According to MACE-MPA-0 (machine-learned potential), HfZrCu (space group P4/nmm) has a shear modulus (Hill average) of 47.89 GPa, a Young's modulus (Hill average) of 125.1 GPa, an elastic constant C11 of 174.0 GPa, an elastic constant C12 of 56.34 GPa, an elastic constant C13 of 92.00 GPa and an elastic constant C33 of 139.8 GPa.
According to PBEsol, Pb3SnSeTe3 (space group P4/mmm) has a shear modulus (Hill average) of 28.46 GPa, a Young's modulus (Hill average) of 70.95 GPa, an elastic constant C11 of 84.17 GPa, an elastic constant C12 of 52.02 GPa, an elastic constant C13 of 4.79 GPa and an elastic constant C33 of 128.0 GPa.
According to PBEsol, AgAlTe2O8 (space group C2/m, monoclinic) has a shear modulus (Hill average) of 19.67 GPa, a Young's modulus (Hill average) of 49.68 GPa, a Poisson's ratio (Hill average) of 0.263, a longitudinal speed of sound in a polycrystal of 3.509 km/s and a transverse speed of sound in a polycrystal of 1.990 km/s.
At the SevenNet-0 (machine-learned potential) level, InZnAsO (space group R-3m, rhombohedral) shows a shear modulus (Hill average) of 8.31 GPa, a Young's modulus (Hill average) of 24.12 GPa, an elastic constant C11 of 110.5 GPa, an elastic constant C12 of 77.24 GPa, an elastic constant C13 of 63.30 GPa and an elastic constant C33 of 115.4 GPa.
At the PET-OMat-S (machine-learned potential) level, MgSn3Se4 (space group Cmmm, orthorhombic) shows a shear modulus (Hill average) of 23.91 GPa, a Young's modulus (Hill average) of 61.74 GPa, a Poisson's ratio (Hill average) of 0.291, a longitudinal speed of sound in a polycrystal of 3.846 km/s, a transverse speed of sound in a polycrystal of 2.087 km/s and an elastic Debye temperature of 233.0 K.
According to MACE-MPA-0+D3(BJ) (machine-learned potential), Sb2SSeTe (space group P21/m, monoclinic) has a shear modulus (Hill average) of 11.19 GPa, a Young's modulus (Hill average) of 29.34 GPa and a Poisson's ratio (Hill average) of 0.311.
At the PET-OMat-S (machine-learned potential) level, InVO2 (space group R-3m, rhombohedral) shows a shear modulus (Hill average) of 36.91 GPa, a Young's modulus (Hill average) of 100.1 GPa, an elastic constant C11 of 157.8 GPa, an elastic constant C12 of 111.1 GPa, an elastic constant C13 of 59.19 GPa and an elastic constant C33 of 280.3 GPa.
At the PET-OMAD-S (machine-learned potential) level, aluminum thiophosphate (space group I-4, tetragonal) shows a shear modulus (Hill average) of 15.65 GPa, a Young's modulus (Hill average) of 38.54 GPa, an elastic constant C11 of 43.95 GPa, an elastic constant C12 of 2.16 GPa, an elastic constant C13 of 22.93 GPa and an elastic constant C33 of 39.01 GPa.
According to SevenNet-0 (machine-learned potential), Mn4Fe2AlPb (space group I4/mmm, tetragonal) has a shear modulus (Hill average) of 50.40 GPa, a Young's modulus (Hill average) of 135.3 GPa, a highest zone-centre vibration of the computed cell of 274.0 cm⁻¹, an energy of mixing from Mn2FePb and Mn2FeAl in the P4/mmm structure of 59.01 meV/atom, a Poisson's ratio (Hill average) of 0.342 and a longitudinal speed of sound in a polycrystal of 4.911 km/s.
According to SevenNet-l3i5 (machine-learned potential), NbAu4 (space group C2/m, monoclinic) has a shear modulus (Hill average) of 15.34 GPa, a Young's modulus (Hill average) of 44.51 GPa, a highest zone-centre vibration of the computed cell of 141.1 cm⁻¹, a Poisson's ratio (Hill average) of 0.450, a longitudinal speed of sound in a polycrystal of 3.227 km/s and a transverse speed of sound in a polycrystal of 0.969 km/s.
At the PET-OMat-S (machine-learned potential) level, TiTa3Si2 (space group Fmm2, orthorhombic) shows a shear modulus (Hill average) of 104.6 GPa, a Young's modulus (Hill average) of 266.1 GPa, a Poisson's ratio (Hill average) of 0.272, a longitudinal speed of sound in a polycrystal of 5.464 km/s, a transverse speed of sound in a polycrystal of 3.059 km/s and an elastic Debye temperature of 402.2 K.
At the SevenNet-l3i5 (machine-learned potential) level, MgLi2SnTe4 (space group I-4, tetragonal) shows a shear modulus (Hill average) of 9.36 GPa, a Young's modulus (Hill average) of 25.06 GPa, an elastic constant C11 of 32.53 GPa, an elastic constant C12 of 20.66 GPa, an elastic constant C13 of 22.89 GPa and an elastic constant C33 of 36.89 GPa.
At the PET-OMat-S (machine-learned potential) level, Ni8Sn (space group I4/mmm) shows a shear modulus (Hill average) of 68.65 GPa, a Young's modulus (Hill average) of 182.9 GPa, an elastic constant C11 of 298.5 GPa, an elastic constant C12 of 96.75 GPa, an elastic constant C13 of 151.2 GPa and an elastic constant C33 of 242.2 GPa.
At the Stillinger-Weber (force field) level, Cd2HgZnTe4 (space group Cm, monoclinic) shows a shear modulus (Hill average) of 18.64 GPa, a Young's modulus (Hill average) of 49.15 GPa, a Poisson's ratio (Hill average) of 0.318, a longitudinal speed of sound in a polycrystal of 3.304 km/s, a transverse speed of sound in a polycrystal of 1.705 km/s and an elastic Debye temperature of 178.3 K.
At the MACE-MPA-0 (machine-learned potential) level, TaNb2Mn3Co3Ga3 (space group Imm2) shows a shear modulus (Hill average) of 84.15 GPa, a Young's modulus (Hill average) of 219.2 GPa, a highest zone-centre vibration of the computed cell of 267.2 cm⁻¹, an energy of mixing from TaMnCoGa and NbMnCoGa in the F-43m structure of -0.741 meV/atom, a Poisson's ratio (Hill average) of 0.302 and a longitudinal speed of sound in a polycrystal of 5.603 km/s.
At the PET-OMat-S (machine-learned potential) level, CrFe4Ni (space group F-43m, cubic) shows a shear modulus (Hill average) of 97.28 GPa, a Young's modulus (Hill average) of 235.0 GPa, an elastic constant C11 of 241.1 GPa, an elastic constant C12 of 80.55 GPa, an elastic constant C44 of 110.6 GPa and a Poisson's ratio (Hill average) of 0.208.
At the MACE-MPA-0 (machine-learned potential) level, ordered Sn0.3Si0.7 (space group R3m, rhombohedral) shows a shear modulus (Hill average) of 28.68 GPa, a Young's modulus (Hill average) of 76.20 GPa, an elastic constant C11 of 114.3 GPa, an elastic constant C12 of 53.97 GPa, an elastic constant C13 of 49.36 GPa and an elastic constant C33 of 132.6 GPa.
At the PBEsol level, Cs2MoOF5 (space group I4mm, tetragonal) shows a shear modulus (Hill average) of 5.52 GPa, a Young's modulus (Hill average) of 14.71 GPa, an elastic constant C11 of 23.09 GPa, an elastic constant C12 of 11.10 GPa, an elastic constant C13 of 10.79 GPa and an elastic constant C33 of 20.48 GPa.
According to PBEsol, Zn2GeSiSb4 (space group I-4) has a shear modulus (Hill average) of 30.52 GPa, a Young's modulus (Hill average) of 77.17 GPa, an elastic constant C11 of 82.71 GPa, an elastic constant C12 of 40.46 GPa, an elastic constant C13 of 40.61 GPa and an elastic constant C33 of 82.00 GPa.
According to PET-OMAD-S (machine-learned potential), Zr4CN (space group I-4m2, tetragonal) has a shear modulus (Hill average) of 86.28 GPa, a Young's modulus (Hill average) of 218.0 GPa, an elastic constant C11 of 317.8 GPa, an elastic constant C12 of 81.83 GPa, an elastic constant C13 of 83.02 GPa and an elastic constant C33 of 255.5 GPa.
At the GFN1-xTB (tight binding) level, Ga7P3As3Sb (space group R3m, rhombohedral) shows a shear modulus (Hill average) of 28.41 GPa, a Young's modulus (Hill average) of 73.80 GPa, an elastic constant C11 of 102.5 GPa, an elastic constant C12 of 46.02 GPa, an elastic constant C13 of 33.61 GPa and an elastic constant C33 of 119.3 GPa.
At the PET-MAD-S 1.6 (machine-learned potential) level, LiInAs (space group P-3m1, trigonal) shows a shear modulus (Hill average) of 28.30 GPa, a Young's modulus (Hill average) of 70.04 GPa, an elastic constant C11 of 83.82 GPa, an elastic constant C12 of 24.58 GPa, an elastic constant C13 of 23.80 GPa and an elastic constant C33 of 88.16 GPa.
At the PET-OMat-S (machine-learned potential) level, MgLu2Ag (space group Fm-3m) shows a shear modulus (Hill average) of 29.20 GPa, a Young's modulus (Hill average) of 74.43 GPa, an elastic constant C11 of 82.97 GPa, an elastic constant C12 of 41.12 GPa, an elastic constant C44 of 36.49 GPa and a Poisson's ratio (Hill average) of 0.275.
At the PET-OMat-S (machine-learned potential) level, MgTiNi2 (space group Fm-3m, cubic) shows a shear modulus (Hill average) of 50.38 GPa, a Young's modulus (Hill average) of 133.2 GPa, an elastic constant C11 of 167.3 GPa, an elastic constant C12 of 103.7 GPa, an elastic constant C44 of 68.57 GPa and a Poisson's ratio (Hill average) of 0.322.